Calculated properties

- free-standing α-Al₂O₃(01-12) slab (corundum, R-3c) with 8 cation layers, indexed on a 4.8 × 4.8 × 13.0 Å cell, 2×2 cell, bare, doped with 1 Y for Al per 97 Å² cell, dopants in the outermost cation layer: r²SCAN+rVV10 (remark: this method missed its lab check) Y segregation energy relative to the slab centre (negative if favourable) -2.520 eV per Y
- freestanding (101)-oriented tetragonal HfO₂ (P42/nmc) thin film with a thickness of 6 cation layers, indexed on a 3.6 × 3.6 × 5.2 Å cell, bare, doped with 1 Y for Hf and 1 interstitial H per 45 Å² cell, dopants in the outermost cation layer: r²SCAN+rVV10 (remark: this method missed its lab check; the doped film is only metastable; the doped film is only metastable with the dopants in the middle) Y segregation energy relative to the slab centre (negative if favourable) -2.389 eV per Y